Computed values

Formula & Symmetry & System & Method & Remark & Result \\
\hline
BeMgSi2P4 & I-4, tetragonal & - & HSE06 & - & formation energy -0.42 eV/atom \\
Ti2CO & R3m, rhombohedral & - & r²SCAN & - & density of states within about 0.2 eV of the Fermi energy 0.188 states/eV per atom; avg. Fermi velocity vF 2.820 10⁵ m/s \\
LiTiNO & P-6m2 & - & r²SCAN & - & density 3.515 g cm⁻³; avg. NN distance rNN 1.962 Å; a-axis lattice constant 3.399 Å; unit-cell edge length c 4.005 Å; Ti-site bond length averaged over the 5 nearest neighbours 1.978 Å \\
Ga3Al2Bi2Sb3 & C2, monoclinic & - & LDA & - & average volume per atom 29.0 A^3/atom \\
MgNi2Al & P4/mmm, tetragonal & - & PBEsol & - & formation energy -0.40 eV/atom \\
Co5Pd & P-3m1, trigonal & under 10 GPa & WC & - & magnetic moment per atom 1.42 μ_B/atom \\
ZnAl2Te4 (zinc aluminum telluride) & I-4, tetragonal & - & HSE06 & doubtful: it includes the strain energy of another functional's geometry & formation energy -0.60 eV/atom \\
MoPt2Au2 & P-3m1, trigonal & ε_[1-100] = +2%, uniaxial & EAM (force field) & - & strain energy per atom 1.761 meV per atom; σ (uniaxial, tension positive) 1.784 GPa \\
In3GaAlP5 & Cm & - & HSE06 & - & calculated smallest direct gap 1.977 eV \\
CdBeSe2 & Cm, monoclinic & - & HSE06 & - & calculated smallest direct gap 2.485 eV \\
W2SO5 & P4mm, tetragonal & - & PBEsol & doubtful: it relaxed to a cell whose proportions differ from the given one's by over 8%; without LO-TO splitting & maximum zone-center phonon frequency (no LO-TO splitting) 1039 1/cm \\
WCr2O8 & P-3m1, trigonal & - & r²SCAN+rVV10 & - & density 4.672 g cm⁻³; a-axis lattice constant 5.452 Å \\
HfSn2Se6 & R-3 & +3.6% uniaxial strain along [11-20], other dimensions held & HSE06+D3(BJ) & - & calculated smallest direct gap 0.968 eV; strain energy per atom 10.34 meV per atom; σ (uniaxial, tension positive) 3.595 GPa \\
Pt3Sn2S2 & R-3m, rhombohedral & - & LDA & - & calculated VBM–CBM gap 0.00 eV \\
YMn2Pb2 & I4/mmm, tetragonal & - & HISS & not the ground state; without LO-TO splitting & maximum zone-center phonon frequency (no LO-TO splitting) 187 1/cm \\
SrCuIrGe2 & I-4m2, tetragonal & - & PET-OMat-S (machine-learned potential) & - & elastic stiffness c44 43.95 GPa; polycrystalline Poisson's ratio ν (Hill average) 0.313; polycrystalline longitudinal sound velocity 3.683 km/s; polycrystalline transverse sound velocity 1.923 km/s; elastic Debye temperature θD 238.3 K \\
In3Al2P2As3 & R3m, rhombohedral & - & PET-OMat-S+D3(BJ) (machine-learned potential) & without LO-TO splitting & maximum zone-center phonon frequency (no LO-TO splitting) 436 1/cm \\
Sc3Tl2InTe6 & C2/m, monoclinic & - & HISS & - & average volume per atom 31.5 A^3/atom \\
K2ScSbTe3S & Pm, monoclinic & ε_[001] = +1.2%, uniaxial & HSEsol & - & calculated VBM–CBM gap 1.89 eV \\
BaTl2Te4 & P4/nbm, tetragonal & - & PET-OMAD-S (machine-learned potential) & - & polycrystalline shear modulus in the Voigt-Reuss-Hill approximation 11.50 GPa; Young's modulus (Voigt–Reuss–Hill average) 28.76 GPa; elastic stiffness c11 35.90 GPa; elastic stiffness c12 10.50 GPa; elastic stiffness c13 10.38 GPa; elastic stiffness c33 38.67 GPa \\
InGaN2 & R-3m, rhombohedral & - & LDA & - & average volume per atom 10.7 A^3/atom \\
CaS2 (calcium disulfide) & Immm, orthorhombic & - & HSE06 & - & lowest Γ-point phonon frequency excluding acoustic modes (imaginary reported as negative) 140.8 1/cm \\
Li2SiSe3 & Imm2, orthorhombic & - & B3LYP & - & average volume per atom 23.5 A^3/atom \\
Ag3VSSe3 & R3m, rhombohedral & - & LDA & - & formation energy -0.25 eV/atom \\